Relaxed structures from a DFT study of the reaction O-AlMe2* + tBuOH → O-AlMe(OtBu)* + CH4 (co-reactant's ligand exchange; following O-H* + AlMe3 → O-AlMe2* + CH4; the grafted Al is bonded to one O and one OH of the surface) on α-cristobalite SiO2(101) with 4.9 single silanols per nm²

They can include metastable forms, forms that only their symmetry keeps from distorting, and reference structures, such as a clean host or a free molecule. Many lattices were held, and may come from another functional. Learned potentials proposed many of the starting structures, and made any amorphous part.

A slab (1 Al, 5 C, 27 H, 65 O and 32 Si atoms), relaxed in r2SCAN+rVV10 with the first 40 atoms held:
130
Lattice="12.8567 0 0 -2.0524 12.6918 0 0 0 25" pbc="T T F"
H 7.08 2.814 6
H 3.353 5.987 6
H -0.375 9.16 6
H 8.755 12.333 6
H 1.73 0.184 6.474
H 10.859 3.357 6.474
H 7.132 6.53 6.474
H 3.405 9.703 6.474
O 5.86 1.102 7.332
O 2.133 4.275 7.332
O 11.262 7.448 7.332
O 7.535 10.621 7.332
Si 6.589 2.542 7.355
Si 2.862 5.715 7.355
Si -0.866 8.888 7.355
Si 8.264 12.061 7.355
Si 2.254 0.295 7.843
O 9.267 0.518 7.774
Si 11.383 3.467 7.843
O 5.539 3.691 7.774
Si 7.656 6.64 7.843
O 1.812 6.864 7.774
Si 3.929 9.813 7.843
O 10.941 10.037 7.774
O 0 2.816 7.898
O 9.129 5.989 7.898
O 5.402 9.162 7.898
O 1.675 12.335 7.898
Si 5.232 0.017 8.345
O 2.383 1.84 8.29
Si 1.505 3.19 8.345
O 11.512 5.013 8.29
Si 10.634 6.363 8.345
O 7.785 8.186 8.29
Si 6.907 9.536 8.345
O 4.058 11.358 8.29
O 7.806 2.577 8.414
O 4.078 5.75 8.414
O 0.351 8.923 8.414
O 9.481 12.096 8.414
Si 9.105 1.718 8.857
O 10.407 2.674 8.867
Si 5.38 4.895 8.855
O 6.682 5.85 8.864
Si 1.65 8.065 8.852
O 2.955 9.019 8.865
Si 10.783 11.237 8.857
O -0.776 12.197 8.864
O 5.221 0.677 9.815
O 1.519 3.827 9.826
O 10.643 6.997 9.828
O 6.949 10.19 9.816
O 1.449 7.479 10.343
O 8.911 1.148 10.365
O 5.196 4.356 10.367
O 10.607 10.652 10.354
Si 4.516 0.459 11.249
O 0.01 2.198 11.239
O 5.454 8.521 11.186
Si 6.254 9.927 11.236
O 1.676 11.741 11.237
Si 0.824 3.603 11.261
O 9.175 5.345 11.259
Si 9.963 6.764 11.267
O 5.217 11.132 11.544
O 3.551 1.698 11.598
O -0.182 4.834 11.564
O 8.943 7.977 11.588
Si 9.367 1.358 11.909
Si 5.627 4.581 11.914
Si 1.903 7.734 11.878
Si 11.063 10.881 11.896
O 3.379 7.128 12.14
O 10.836 0.77 12.192
O 7.093 3.968 12.199
O 2.033 9.302 12.209
O -0.329 10.288 12.197
O -1.703 12.456 12.238
O 5.727 0.465 12.339
O 9.437 2.919 12.303
O 5.756 6.149 12.306
Si 12.394 1.147 12.389
O 1.955 3.618 12.411
Si 8.648 4.323 12.411
O 11.116 6.796 12.401
Si 4.919 7.525 12.357
O 7.386 9.959 12.388
Si 1.226 10.697 12.419
Si 4.969 12.275 12.647
Si -0.407 5.937 12.733
Si 8.72 9.1 12.738
O 8.31 0.527 12.842
Si 3.298 2.786 12.787
O 4.549 3.82 12.838
O 0.853 6.948 12.828
O 9.983 10.102 12.825
O -0.192 1.818 13.848
O 5.144 8.316 13.78
O 1.598 11.341 13.822
O 8.908 5.011 13.867
O 4.537 11.429 14.043
O -0.748 5.192 14.142
H 4.838 10.499 14.075
H 0.721 1.759 14.173
O 2.985 2.086 14.198
H 9.824 4.978 14.181
H 6.034 8.231 14.155
O 8.358 8.379 14.154
H -0.34 4.333 14.304
H 8.733 7.506 14.319
H 3.702 1.535 14.642
H 6.244 2.902 14.853
Al 2.829 11.654 15.006
O 4.908 0.676 15.314
H 7.605 0.911 15.516
H 4.762 3.316 15.733
C 5.75 2.862 15.829
H 3.17 9.317 15.979
C 5.648 1.419 16.309
C 2.976 10.31 16.403
C 7.053 0.841 16.457
H 6.336 3.457 16.535
H 4.97 12.485 16.771
H 2.032 10.225 16.953
H 3.758 10.498 17.145
H 7.611 1.397 17.214
H 3.876 1.726 17.501
C 4.889 1.336 17.628
H 4.821 0.298 17.966
H 5.39 1.919 18.406

A slab (1 Al, 5 C, 27 H, 65 O and 32 Si atoms), relaxed in r2SCAN+rVV10 with the first 40 atoms held:
130
Lattice="12.8567 0 0 -2.0524 12.6918 0 0 0 25" pbc="T T F"
H 7.08 2.814 6
H 3.353 5.987 6
H -0.375 9.16 6
H 8.755 12.333 6
H 1.73 0.184 6.474
H 10.859 3.357 6.474
H 7.132 6.53 6.474
H 3.405 9.703 6.474
O 5.86 1.102 7.332
O 2.133 4.275 7.332
O 11.262 7.448 7.332
O 7.535 10.621 7.332
Si 6.589 2.542 7.355
Si 2.862 5.715 7.355
Si -0.866 8.888 7.355
Si 8.264 12.061 7.355
Si 2.254 0.295 7.843
O 9.267 0.518 7.774
Si 11.383 3.467 7.843
O 5.539 3.691 7.774
Si 7.656 6.64 7.843
O 1.812 6.864 7.774
Si 3.929 9.813 7.843
O 10.941 10.037 7.774
O 0 2.816 7.898
O 9.129 5.989 7.898
O 5.402 9.162 7.898
O 1.675 12.335 7.898
Si 5.232 0.017 8.345
O 2.383 1.84 8.29
Si 1.505 3.19 8.345
O 11.512 5.013 8.29
Si 10.634 6.363 8.345
O 7.785 8.186 8.29
Si 6.907 9.536 8.345
O 4.058 11.358 8.29
O 7.806 2.577 8.414
O 4.078 5.75 8.414
O 0.351 8.923 8.414
O 9.481 12.096 8.414
Si 1.645 8.064 8.847
Si 9.106 1.719 8.857
O 10.408 2.674 8.867
Si 5.378 4.896 8.857
O 6.683 5.849 8.865
O 2.956 9.013 8.868
Si 10.784 11.237 8.854
O -0.775 12.198 8.863
O 5.237 0.674 9.817
O 1.537 3.829 9.824
O 10.646 7 9.826
O 6.955 10.154 9.834
O 1.393 7.466 10.324
O 10.614 10.654 10.349
O 8.918 1.153 10.366
O 5.188 4.371 10.374
O 0.048 2.173 11.216
O 9.198 5.331 11.249
O 1.747 11.681 11.219
Si 4.55 0.419 11.253
Si 0.852 3.58 11.259
Si 9.981 6.754 11.27
O 5.48 8.5 11.255
Si 6.304 9.894 11.279
O 3.556 1.631 11.617
O -0.165 4.795 11.577
O 8.962 7.959 11.613
O 5.269 11.106 11.584
Si 1.894 7.678 11.845
Si 9.397 1.359 11.904
Si 5.63 4.56 11.922
Si -1.76 10.876 11.884
O 3.365 7.021 12.007
O -0.293 10.266 12.148
O 10.867 0.765 12.165
O 7.106 3.959 12.168
O 2.06 9.236 12.206
O -1.657 12.449 12.235
O 5.761 0.443 12.345
O 9.46 2.917 12.311
Si 12.426 1.132 12.373
O 1.987 3.582 12.407
Si 8.657 4.317 12.401
O 5.726 6.115 12.383
O 11.144 6.769 12.393
Si 4.868 7.482 12.353
O 7.434 9.913 12.429
Si 1.265 10.643 12.393
Si -0.396 5.899 12.741
Si 5.014 12.27 12.658
O 8.35 0.527 12.844
Si 3.315 2.734 12.794
O 4.578 3.755 12.842
O 0.874 6.901 12.835
Si 8.789 9.076 12.784
O 10.022 10.118 12.821
O -0.174 1.819 13.829
O 4.966 8.329 13.756
O 1.626 11.287 13.798
O 8.878 5.021 13.856
O -0.739 5.155 14.149
H 4.949 10.553 14.144
O 4.594 11.461 14.08
H 0.732 1.749 14.169
O 2.998 2.053 14.214
H 9.791 5.032 14.181
O 8.639 8.375 14.232
H -0.382 4.268 14.281
H 8.558 7.415 14.253
H 4.711 7.895 14.576
H 3.67 1.454 14.662
H 7.139 1.752 14.916
H 5.803 2.918 14.883
Al 2.847 11.552 14.998
O 4.794 0.538 15.433
C 6.425 2.302 15.537
H 2.782 9.131 15.785
H 6.995 2.965 16.195
C 3.079 10.077 16.254
C 5.562 1.342 16.351
H 3.936 2.748 16.605
H 4.103 9.961 16.626
H 5.096 12.57 16.608
H 2.442 10.187 17.138
C 6.443 0.451 17.22
C 4.577 2.114 17.222
H 3.943 1.419 17.779
H 3.785 12.445 17.804
H 7.029 1.058 17.915
H 5.109 2.747 17.936

A slab (1 Al, 5 C, 27 H, 65 O and 32 Si atoms), relaxed in r2SCAN+rVV10 with the first 40 atoms held:
130
Lattice="12.8567 0 0 -2.0524 12.6918 0 0 0 25" pbc="T T F"
H 7.08 2.814 6
H 3.353 5.987 6
H -0.375 9.16 6
H 8.755 12.333 6
H 1.73 0.184 6.474
H 10.859 3.357 6.474
H 7.132 6.53 6.474
H 3.405 9.703 6.474
O 5.86 1.102 7.332
O 2.133 4.275 7.332
O 11.262 7.448 7.332
O 7.535 10.621 7.332
Si 6.589 2.542 7.355
Si 2.862 5.715 7.355
Si -0.866 8.888 7.355
Si 8.264 12.061 7.355
Si 2.254 0.294 7.843
O 9.266 0.518 7.774
Si 11.383 3.467 7.843
O 5.539 3.691 7.774
Si 7.656 6.64 7.843
O 1.812 6.864 7.774
Si 3.929 9.813 7.843
O 10.942 10.037 7.774
O 0 2.816 7.898
O 9.129 5.989 7.898
O 5.402 9.162 7.898
O 1.675 12.335 7.898
Si 5.232 0.017 8.345
O 2.383 1.84 8.29
Si 1.505 3.19 8.345
O 11.512 5.013 8.29
Si 10.634 6.363 8.345
O 7.785 8.186 8.29
Si 6.907 9.536 8.345
O 4.058 11.358 8.29
O 7.806 2.577 8.414
O 4.078 5.75 8.414
O 0.351 8.923 8.414
O 9.48 12.096 8.414
Si 9.106 1.718 8.856
O 10.407 2.675 8.868
Si 5.379 4.895 8.855
O 6.682 5.85 8.865
Si 1.651 8.065 8.852
O 2.955 9.02 8.866
Si 10.782 11.237 8.855
O -0.776 12.197 8.865
O 5.229 0.678 9.816
O 1.518 3.83 9.825
O 10.644 6.997 9.828
O 6.938 10.192 9.818
O 1.455 7.475 10.342
O 10.6 10.648 10.349
O 8.919 1.143 10.362
O 5.195 4.345 10.363
Si 4.519 0.462 11.248
O 5.454 8.523 11.197
Si 6.251 9.93 11.243
O 1.679 11.744 11.228
O 0.016 2.209 11.25
Si 0.829 3.613 11.264
O 9.173 5.354 11.265
Si 9.964 6.771 11.269
O 3.55 1.699 11.592
O -0.174 4.846 11.57
O 8.949 7.989 11.587
O 5.213 11.133 11.569
Si 9.381 1.361 11.902
Si 5.635 4.57 11.907
Si 1.913 7.736 11.875
Si 11.068 10.881 11.887
O 3.384 7.124 12.146
O 10.847 0.768 12.192
O 7.1 3.957 12.19
O 2.045 9.306 12.194
O -0.326 10.277 12.173
O -1.687 12.457 12.218
O 5.722 0.474 12.348
O 9.455 2.923 12.287
O 5.762 6.138 12.29
Si 12.407 1.144 12.391
O 1.968 3.632 12.408
Si 8.653 4.319 12.409
O 11.117 6.802 12.404
Si 4.926 7.515 12.363
O 7.39 9.966 12.39
Si 1.226 10.693 12.402
Si -0.402 5.951 12.736
Si 8.725 9.111 12.738
Si 4.973 12.293 12.655
O 8.319 0.539 12.835
Si 3.302 2.786 12.783
O 4.562 3.81 12.842
O 0.856 6.963 12.83
O 9.988 10.114 12.826
O 5.161 8.279 13.795
O 1.583 11.339 13.807
O -0.177 1.794 13.857
O 8.909 4.993 13.872
O -0.744 5.213 14.148
O 4.549 11.493 14.08
H 0.742 1.749 14.169
O 2.978 2.086 14.191
H 9.826 4.961 14.184
H 6.055 8.193 14.16
O 8.365 8.391 14.155
H 4.896 10.585 14.165
H -0.297 4.381 14.341
H 8.77 7.536 14.339
H 3.652 1.496 14.649
H 5.82 2.936 14.842
H 7.138 1.755 14.95
Al 2.798 11.606 15.014
O 4.759 0.596 15.436
C 6.415 2.334 15.532
H 3.01 9.181 15.748
H 6.974 3.011 16.184
C 3.025 10.144 16.274
C 5.517 1.412 16.352
H 3.916 2.86 16.528
H 5.021 12.627 16.691
H 3.954 10.182 16.851
H 2.204 10.111 16.999
C 4.523 2.224 17.176
C 6.36 0.534 17.268
H 3.857 1.555 17.728
H 5.048 2.861 17.893
H 3.676 12.551 17.852
H 6.934 1.154 17.962

A slab (1 Al, 5 C, 27 H, 65 O and 32 Si atoms), relaxed in r2SCAN+rVV10 with the first 40 atoms held:
130
Lattice="12.8567 0 0 -2.0524 12.6918 0 0 0 25" pbc="T T F"
H 7.08 2.814 6
H 3.353 5.987 6
H -0.375 9.16 6
H 8.755 12.333 6
H 1.73 0.184 6.474
H 10.859 3.357 6.474
H 7.132 6.53 6.474
H 3.405 9.703 6.474
O 5.86 1.102 7.332
O 2.133 4.275 7.332
O 11.262 7.448 7.332
O 7.535 10.621 7.332
Si 6.589 2.542 7.355
Si 2.862 5.715 7.355
Si -0.866 8.888 7.355
Si 8.264 12.061 7.355
Si 2.254 0.295 7.843
O 9.267 0.518 7.774
Si 11.383 3.467 7.843
O 5.539 3.691 7.774
Si 7.656 6.64 7.843
O 1.812 6.864 7.774
Si 3.929 9.813 7.843
O 10.941 10.037 7.774
O 0 2.816 7.898
O 9.129 5.989 7.898
O 5.402 9.162 7.898
O 1.675 12.335 7.898
Si 5.232 0.017 8.345
O 2.383 1.84 8.29
Si 1.505 3.19 8.345
O 11.512 5.013 8.29
Si 10.634 6.363 8.345
O 7.785 8.186 8.29
Si 6.907 9.536 8.345
O 4.058 11.358 8.29
O 7.806 2.577 8.414
O 4.078 5.75 8.414
O 0.351 8.923 8.414
O 9.481 12.096 8.414
Si 5.38 4.893 8.85
Si 10.776 11.238 8.849
Si 9.108 1.721 8.85
O 10.41 2.677 8.864
O 6.68 5.85 8.865
Si 1.649 8.064 8.854
O 2.953 9.019 8.867
O -0.772 12.189 8.869
O 5.249 0.639 9.831
O 1.549 3.825 9.829
O 10.677 7.015 9.817
O 6.898 10.163 9.837
O 5.204 4.301 10.343
O 1.441 7.48 10.346
O 10.528 10.674 10.341
O 8.94 1.152 10.352
O 0.136 2.111 11.222
O 9.206 5.344 11.199
Si 4.616 0.408 11.294
Si 0.885 3.547 11.266
Si 10.001 6.755 11.251
O 5.47 8.552 11.341
Si 6.278 9.954 11.314
O 1.799 11.674 11.327
O 3.587 1.617 11.612
O -0.158 4.732 11.607
O 8.985 7.957 11.595
O 5.303 11.184 11.689
Si 9.44 1.382 11.876
Si 5.696 4.534 11.869
Si 1.935 7.662 11.88
Si 11.077 10.83 11.854
O -0.311 10.184 11.958
O 10.905 0.746 12.122
O 7.165 3.913 12.128
O 3.405 7.028 12.076
O 9.577 2.952 12.237
O 5.809 6.1 12.224
Si 8.71 4.309 12.349
O 2.05 9.218 12.289
O -1.635 12.386 12.284
O 5.794 0.49 12.395
Si 12.457 1.085 12.364
O 2.026 3.564 12.419
O 11.16 6.744 12.381
Si 4.929 7.448 12.403
O 7.477 9.956 12.402
Si 1.199 10.588 12.376
Si -0.384 5.871 12.739
O 8.39 0.647 12.849
Si 3.384 2.75 12.752
O 4.646 3.755 12.827
O 0.892 6.858 12.83
Si 8.778 9.067 12.759
O 10.064 10.049 12.845
Si 5.067 12.335 12.807
O -0.174 1.785 13.827
O 8.933 5.011 13.809
O 5.018 8.002 13.921
O 1.259 11.19 13.857
H 0.744 1.8 14.133
H 9.847 4.992 14.134
O 3.108 2.057 14.204
O -0.743 5.152 14.16
H 8.672 7.389 14.231
H 5.868 8.331 14.235
O 8.476 8.333 14.178
H -0.414 4.253 14.283
O 4.829 11.696 14.27
H 3.853 1.561 14.604
H 4.07 12.093 14.741
H 5.75 2.645 15.412
Al 1.322 11.832 15.405
H 7.053 1.444 15.522
O 4.696 0.23 15.57
C 6.267 1.955 16.085
H -0.477 10.461 16.541
C 5.292 0.951 16.688
H 3.649 2.36 16.821
C 0.051 11.387 16.782
H 6.741 2.544 16.874
H -0.704 12.175 16.878
H 4.728 12.1 16.99
C 4.194 1.666 17.467
C 3.966 12.632 17.564
H 0.517 11.271 17.765
H 3.486 0.951 17.893
H 3.26 11.903 17.976
H 4.629 2.24 18.289
H 6.508 0.442 18.402
